Relaxed structures from a DFT study of the aqueous equilibrium [Pb(C5H7O2)(H2O)3]⁺ ⇌ [Pb(C5H7O2)(OH)] + 2 H2O + H⁺; ligand, in any protonation state: acetylacetonate

They can include metastable forms and fragments. Learned potentials proposed many of the starting structures.

A dissolved species (5 C, 8 H, 3 O and 1 Pb atoms, singlet), relaxed in B3LYP-D4 in a continuum of water:
17
pbc="F F F"
Pb -0.339 0.633 3.022
C 2.35 0.943 -0.779
C 1.224 0.448 0.095
O 1.303 0.773 1.33
C 0.201 -0.323 -0.493
C -0.893 -0.94 0.147
C -1.822 -1.798 -0.677
O -1.182 -0.855 1.391
H 3.308 0.572 -0.379
H 2.385 2.044 -0.732
H 2.245 0.626 -1.824
H 0.292 -0.502 -1.564
H -1.834 -2.82 -0.261
H -1.534 -1.84 -1.735
H -2.848 -1.404 -0.592
O -1.453 2.285 2.007
H -1.403 2.16 1.046

A dissolved species (5 C, 8 H, 3 O and 1 Pb atoms, singlet), relaxed in B3LYP-D4 in a continuum of water:
17
pbc="F F F"
Pb -1.188 -0.138 2.864
C 0.294 2.549 -0.658
C 0.105 1.288 0.15
O -0.377 1.456 1.324
C 0.47 0.055 -0.427
C 0.435 -1.222 0.167
C 0.947 -2.401 -0.624
O 0.009 -1.494 1.343
H -0.68 3.054 -0.771
H 0.952 3.238 -0.103
H 0.722 2.356 -1.649
H 0.863 0.1 -1.442
H 1.313 -2.116 -1.619
H 1.76 -2.889 -0.062
H 0.138 -3.143 -0.731
O -3.009 -0.374 1.587
H -2.753 -0.32 0.653

A dissolved species (5 C, 8 H, 3 O and 1 Pb atoms, singlet), relaxed in B3LYP-D4 in a continuum of water:
17
pbc="F F F"
Pb 0.099 -2.327 1.907
C 1.528 2.01 0.915
C 0.917 0.652 0.668
O 1.069 -0.198 1.613
C 0.249 0.424 -0.551
C -0.35 -0.771 -0.999
C -0.967 -0.798 -2.375
O -0.422 -1.868 -0.344
H 1.4 2.693 0.066
H 2.602 1.891 1.132
H 1.065 2.454 1.812
H 0.216 1.264 -1.244
H -2.035 -1.057 -2.286
H -0.868 0.16 -2.902
H -0.49 -1.594 -2.971
O -1.81 -1.263 2.386
H -2.202 -1.673 3.173

A dissolved species (5 C, 8 H, 3 O and 1 Pb atoms, singlet), relaxed in B3LYP-D4 in a continuum of water:
17
pbc="F F F"
Pb 2.883 -0.095 0.874
C -0.265 -1.134 -2.419
C 0.294 -0.466 -1.187
O 1.551 -0.623 -1
C -0.58 0.268 -0.36
C -0.257 1.009 0.794
C -1.355 1.773 1.493
O 0.904 1.109 1.324
H -1.342 -0.963 -2.541
H 0.267 -0.754 -3.308
H -0.068 -2.217 -2.364
H -1.623 0.296 -0.671
H -1.437 1.414 2.533
H -1.082 2.84 1.541
H -2.327 1.667 0.995
O 1.888 -1.829 1.881
H 2.551 -2.295 2.415

A dissolved species with 12 outer waters (5 C, 32 H, 15 O and 1 Pb atoms, singlet), relaxed in B3LYP-D4 in a continuum of water:
53
pbc="F F F"
Pb 1.154 -1.768 1.687
C 4.055 0.454 -1.251
C 3.007 -0.536 -0.816
O 2.851 -0.656 0.451
C 2.291 -1.246 -1.799
C 1.326 -2.253 -1.608
C 0.697 -2.901 -2.813
O 0.92 -2.691 -0.472
H 5.017 0.192 -0.782
H 3.778 1.454 -0.883
H 4.174 0.488 -2.341
H 2.537 -1.012 -2.834
H 0.801 -3.995 -2.736
H 1.137 -2.553 -3.756
H -0.382 -2.678 -2.812
O -0.29 -0.181 1.005
H -0.463 -0.158 0.043
O -2.247 2.662 2.093
H -2.434 1.718 2.314
H -2.819 3.186 2.674
O 4.858 3.357 1.024
H 4.207 2.732 1.43
H 5.077 3.98 1.733
O 3.06 1.576 2.098
H 2.157 1.936 1.945
H 3.094 0.784 1.516
O -2.583 -0.11 2.249
H -1.706 -0.138 1.746
H -3.269 -0.175 1.549
O -1.041 0.597 -1.708
H -0.236 1.163 -1.707
H -1.739 1.183 -1.328
O 0.49 2.284 1.339
H 0.205 1.317 1.238
H -0.316 2.711 1.688
O 1.063 2.395 -1.347
H 0.839 3.254 -1.734
H 0.864 2.487 -0.381
O -4.319 -0.255 0.047
H -3.818 -0.841 -0.585
H -5.249 -0.52 -0.009
O -3.063 2.149 -0.572
H -3.64 1.377 -0.375
H -2.767 2.45 0.315
O -1.638 -3.648 -0.062
H -1.796 -3.378 0.873
H -0.7 -3.412 -0.242
O -2.727 -1.667 -1.61
H -2.013 -1.002 -1.697
H -2.342 -2.391 -1.055
O -2.217 -2.858 2.555
H -1.471 -2.98 3.162
H -2.373 -1.883 2.541

A dissolved species with 12 outer waters (5 C, 34 H, 16 O and 1 Pb atoms, singlet), relaxed in B3LYP-D4 in a continuum of water:
56
pbc="F F F"
Pb -0.138 2.004 0.19
C -0.963 -1.35 3.418
C -0.193 -0.251 2.73
O -0.863 0.468 1.903
C 1.168 -0.091 3.044
C 2.048 0.913 2.591
C 3.467 0.918 3.1
O 1.737 1.845 1.775
H -0.335 -1.938 4.098
H -1.404 -2.015 2.659
H -1.798 -0.908 3.986
H 1.581 -0.806 3.754
H 3.658 0.116 3.824
H 4.154 0.808 2.245
H 3.685 1.893 3.565
O 1.107 0.374 -0.835
O -2.001 0.799 -1.244
H 0.73 0.274 -1.724
H -2.08 -0.133 -0.914
H -2.85 1.232 -0.984
O 3.574 3.486 0.668
H 3.166 4.363 0.605
H 2.915 2.929 1.159
O -4.334 1.818 -0.191
H -4.148 1.252 0.598
H -4.238 2.73 0.124
O 3.12 1.981 -1.654
H 2.453 1.327 -1.303
H 3.344 2.544 -0.879
O -2.309 -1.676 -0.159
H -2.678 -2.315 -0.814
H -2.999 -1.434 0.486
O -0.672 1.3 -3.61
H -0.03 2.015 -3.387
H -1.186 1.137 -2.786
O 0.42 -2.058 -0.036
H -0.547 -1.954 0.101
H 0.731 -1.133 -0.277
O 0.645 -0.985 -4.234
H 0.16 -0.142 -4.024
H 0.469 -1.153 -5.171
O -0.067 -3.092 -2.584
H 0.181 -2.765 -1.687
H 0.159 -2.346 -3.189
O -2.753 -3.419 -2.215
H -3.237 -3.028 -2.959
H -1.792 -3.31 -2.444
O -3.54 0.044 1.717
H -3.912 -0.044 2.607
H -2.57 0.214 1.847
O 1.198 3.283 -3.084
H 1.932 2.866 -2.56
H 0.846 3.98 -2.509
O 1.754 -3.407 1.925
H 1.267 -2.905 1.224
H 1.966 -4.257 1.514
